First-principles data

compound  system  theory  result
gaseous ReO2(OMe)⁺  doublet, cation of: methoxodioxorhenium  ωB97X-D3(BJ)  Hirshfeld charge on the Re atom 1.12 e; Hirshfeld charge on each lone O on the central Re -0.15 e; Hirshfeld charge on the methoxo ligand 0.19 e; Hirshfeld spin population on the Re atom 0.91; Hirshfeld spin population on each lone O on the central Re 0.04; Hirshfeld spin population on the methoxo ligand 0.02
gaseous Re(NMe2)  name: (dimethylamido)rhenium  ωB97X-D3(BJ)  Hirshfeld charge on the Re atom 0.08 e; Hirshfeld charge on the dimethylamido ligand -0.08 e; Hirshfeld spin population on the Re atom 3.75; Hirshfeld spin population on the dimethylamido ligand 0.25
gaseous ReO2(OH)⁻  doublet, anion of: hydroxodioxorhenium  ωB97X-D3(BJ)  Hirshfeld charge on the Re atom 0.19 e; Hirshfeld charge on each lone O on the central Re -0.46 e; Hirshfeld charge on the hydroxo ligand -0.28 e; Hirshfeld spin population on the Re atom 0.84; Hirshfeld spin population on each lone O on the central Re 0.04; Hirshfeld spin population on the hydroxo ligand 0.08
gaseous ReF5  name: rhenium pentafluoride  ωB97X-D3(BJ)  Hirshfeld charge on the Re atom 0.89 e; least positive Hirshfeld charge on one F atom -0.25 e; most positive Hirshfeld charge on one F atom -0.13 e; Hirshfeld spin population on the Re atom 1.51; lowest Hirshfeld spin population on one F atom 0.06; highest Hirshfeld spin population on one F atom 0.16
gaseous Re(OH)4⁺  singlet, cation of: tetrahydroxorhenium  ωB97X-D3(BJ)  Hirshfeld charge on the Re atom 0.85 e; Hirshfeld charge on each hydroxo ligand 0.04 e
gaseous ReF4⁺  triplet, cation of: rhenium tetrafluoride  ωB97X-D3(BJ)  Hirshfeld charge on the Re atom 1.22 e; Hirshfeld charge on each F atom -0.06 e; Hirshfeld spin population on the Re atom 1.45; Hirshfeld spin population on each F atom 0.14
gaseous ReBr4⁻  quintet, anion of: rhenium tetrabromide  ωB97X-D3(BJ)  Hirshfeld charge on the Re atom 0.24 e; Hirshfeld charge on each Br atom -0.31 e; Hirshfeld spin population on the Re atom 3.36; Hirshfeld spin population on each Br atom 0.16
gaseous Re(NH2)⁺  sextet, cation of: amidorhenium  ωB97X-D3(BJ)  Hirshfeld charge on the Re atom 0.91 e; Hirshfeld charge on the amido ligand 0.09 e; Hirshfeld spin population on the Re atom 4.68; Hirshfeld spin population on the amido ligand 0.32
gaseous ReH  name: rhenium monohydride  ωB97X-D3(BJ)  Hirshfeld charge on the Re atom 0.07 e; Hirshfeld charge on the H atom -0.07 e; Hirshfeld spin population on the Re atom 3.98; Hirshfeld spin population on the H atom 0.02
gaseous ReO3Br  name: bromotrioxorhenium  ωB97X-D3(BJ)  Hirshfeld charge on the Re atom 0.83 e; Hirshfeld charge on each O atom -0.27 e; Hirshfeld charge on the Br atom -0.03 e
gaseous ReO3⁻  singlet, anion of: rhenium trioxide  ωB97X-D3(BJ)  Hirshfeld charge on the Re atom 0.32 e; Hirshfeld charge on each O atom -0.44 e
gaseous ReOCl  name: chlorooxorhenium  ωB97X-D3(BJ)  Hirshfeld charge on the Re atom 0.37 e; Hirshfeld charge on the O atom -0.25 e; Hirshfeld charge on the Cl atom -0.13 e; Hirshfeld spin population on the Re atom 1.91; Hirshfeld spin population on the O atom 0.01; Hirshfeld spin population on the Cl atom 0.08
gaseous ReO3(NH2)  name: amidotrioxorhenium  ωB97X-D3(BJ)  Hirshfeld charge on the Re atom 0.89 e; Hirshfeld charge on each O atom -0.30 e; Hirshfeld charge on the amido ligand 0.01 e
gaseous ReO2(NH2)⁺  doublet, cation of: amidodioxorhenium  ωB97X-D3(BJ)  Hirshfeld charge on the Re atom 1.06 e; Hirshfeld charge on each O atom -0.15 e; Hirshfeld charge on the amido ligand 0.25 e; Hirshfeld spin population on the Re atom 0.93; Hirshfeld spin population on each O atom 0.03; Hirshfeld spin population on the amido ligand 0.01
gaseous ReO3Cl  name: chlorotrioxorhenium  ωB97X-D3(BJ)  Hirshfeld charge on the Re atom 0.87 e; Hirshfeld charge on each O atom -0.27 e; Hirshfeld charge on the Cl atom -0.06 e
gaseous ReO3F  name: fluorotrioxorhenium  ωB97X-D3(BJ)  Hirshfeld charge on the Re atom 0.98 e; Hirshfeld charge on each O atom -0.27 e; Hirshfeld charge on the F atom -0.17 e
gaseous ReO2Cl3  name: trichlorodioxorhenium  ωB97X-D3(BJ)  Hirshfeld charge on the Re atom 0.76 e; Hirshfeld charge on each O atom -0.19 e; least positive Hirshfeld charge on one Cl atom -0.15 e; most positive Hirshfeld charge on one Cl atom -0.12 e
gaseous ReI5  name: rhenium pentaiodide  ωB97X-D3(BJ)  Hirshfeld charge on the Re atom 0.17 e; least positive Hirshfeld charge on one I atom -0.12 e; most positive Hirshfeld charge on one I atom 0.02 e; Hirshfeld spin population on the Re atom 1.50; lowest Hirshfeld spin population on one I atom 0.02; highest Hirshfeld spin population on one I atom 0.22
gaseous ReOF3  name: trifluorooxorhenium  ωB97X-D3(BJ)  Hirshfeld charge on the Re atom 0.85 e; Hirshfeld charge on the O atom -0.24 e; least positive Hirshfeld charge on one F atom -0.21 e; most positive Hirshfeld charge on one F atom -0.20 e; Hirshfeld spin population on the Re atom 1.61; Hirshfeld spin population on the O atom 0.05
gaseous ReS2⁻  triplet, anion of: rhenium disulfide  ωB97X-D3(BJ)  Hirshfeld charge on the Re atom -0.11 e; Hirshfeld charge on each S atom -0.44 e; Hirshfeld spin population on the Re atom 2.05; Hirshfeld spin population on each S atom -0.03
gaseous ReBr5  name: rhenium pentabromide  ωB97X-D3(BJ)  Hirshfeld charge on the Re atom 0.33 e; least positive Hirshfeld charge on one Br atom -0.16 e; most positive Hirshfeld charge on one Br atom 0.00 e; Hirshfeld spin population on the Re atom 1.48; lowest Hirshfeld spin population on one Br atom 0.04; highest Hirshfeld spin population on one Br atom 0.20
gaseous ReOF5⁺  doublet, cation of: pentafluorooxorhenium  ωB97X-D3(BJ)  Hirshfeld charge on the Re atom 1.13 e; Hirshfeld charge on the O atom -0.03 e; least positive Hirshfeld charge on one F atom -0.06 e; most positive Hirshfeld charge on one F atom 0.16 e; Hirshfeld spin population on the Re atom 0.01; Hirshfeld spin population on the O atom 0.00
gaseous ReOBr⁻  doublet, anion of: bromooxorhenium  ωB97X-D3(BJ)  Hirshfeld charge on the Re atom -0.24 e; Hirshfeld charge on the O atom -0.39 e; Hirshfeld charge on the Br atom -0.37 e; Hirshfeld spin population on the Re atom 1.04; Hirshfeld spin population on the O atom -0.04; Hirshfeld spin population on the Br atom 0.00